Calculated properties

Calculations on C$_{6}$H$_{12}$N$_{3}$OP in #160 (at p = 8 GPa) with DFT-r2SCAN yield an average electron effective mass of 0.91 m0.